We ran HSE06 on potassium bismuthate (space group P3̄c1, trigonal) and found that its volume is 17.1 Å³ per atom.
When TlGa₅O₈F₂ (space group C2/m, monoclinic) is calculated with rev-vdW-DF2, the net magnetic moment is 0.00 μB per atom.
We ran r2SCAN on the Ti-Ru-Au compound Ti₂RuAu₂ (space group I4/mmm, tetragonal) (remark: the magnetic order is undecided) and found that its net magnetic moment is 0.00 μB per atom.
When the point defect Va_N⁰ in yttrium nitride (space group P6₃/mmc, hexagonal) is calculated with r2SCAN, the change of the net moment by a vacancy is 0.00 μB.
When Hf₂SnN MAX phase(0001) surface (space group P6₃/mmc, hexagonal) is calculated with r2SCAN, the surface energy is 1.49 J/m².
When zirconium antimonide (ZrSb₃) (space group P2₁/m, monoclinic) is calculated with r2SCAN+D3, the formation energy is -0.46 eV per atom.
When Hf₂Nb₄Ge₆Sb₅Te (space group P4mm, tetragonal) is calculated with r2SCAN, the volume is 19.8 Å³ per atom.
We ran PBEsol on the point defect Va_In⁰ in Zr-Rh-Cd-In compound Zr₇RhCdIn (space group P4/mmm, tetragonal) and found that its change of the net moment by a vacancy is 0.00 μB.
We ran r2SCAN+U on Lu6CoV5O24 (space group F222) and found that its formation energy is -2.96 eV per atom.
We ran r2SCAN+rVV10 on CsSc3Te5 (space group Pnma) and found that its shear modulus is 19 GPa and its Young's modulus is 48 GPa.
We ran DD-r2SCANH with spin-orbit coupling on ordered In₀.₅Ga₀.₅F₂ (space group P2₁/c, monoclinic) and found that its excess of the least direct gap over the band gap by DD-r2SCANH is 0.01 eV.
When KSr2Ti2TaN6 (space group P4/nmm) is calculated with r2SCAN, the formation energy is -1.41 eV per atom.
We ran r2SCAN+rVV10 on carbonyl sulfide (space group R3m, rhombohedral) and found that its shear modulus is 5 GPa and its Young's modulus is 12 GPa.
We ran r2SCAN0 on nickel aluminum hafnium oxide (NiAl₁₆Hf₇O₄₀) (space group P1, triclinic) and found that its calculated band gap is 3.40 eV.
We ran r2SCAN on Fe₅GeSi₂ (space group Cmcm, orthorhombic) and found that its largest atomic moment is 2.92 μB, its magnetisation is 0.00 T, its size of the spin polarisation at Fermi level is 0.00 % and its lead of parallel spins over the best other order is -9 meV per magnetic atom.
When Bi₂TeO₆ (space group P321, trigonal) is calculated with r2SCAN, the formation energy is -1.26 eV per atom.
We ran r2SCAN on the Rh-Pd-In compound RhPdIn₂ (space group Fm3̄m, cubic) and found that its net magnetic moment is 0.00 μB per atom.
When strontium copper oxide (SrCu₂O₄) (space group P4/mnc, tetragonal) is calculated with HSE06, the volume is 14.1 Å³ per atom.
When mercury(II) molybdate (space group P2/c, monoclinic) is calculated with r2SCAN+U, the net magnetic moment is 0.00 μB per atom.
When YBeSiO₄(OH) (space group P2₁/c, monoclinic) is calculated with r2SCAN, the volume is 9.9 Å³ per atom.
When Ca(OH)2 (space group P-3m1) is calculated with r2SCAN, the formation energy is -2.02 eV per atom. Experimentally, it has a formation enthalpy of -235.8 kcal/mol, or -2.045 eV/atom (portlandite, 298 K).
When In₄GeS₄(111) surface (space group Pa3̄, cubic) is calculated with r2SCAN, the surface energy is 0.56 J/m².
When coesite (SiO2) (space group C2/c) is calculated with DD-r2SCANH, the excess of the least direct gap over the band gap by DD-r2SCANH is 0.21 eV.
We ran r2SCAN on the (110) surface of Ba2Sb2O7 (space group Imma) and found that its surface energy is 0.86 J/m².